Simulation summary

- monoclinic Lu2NbO6H [Pc], start: r²SCAN: GW (G0W0 from r2SCAN) theoretical band gap 5.9 eV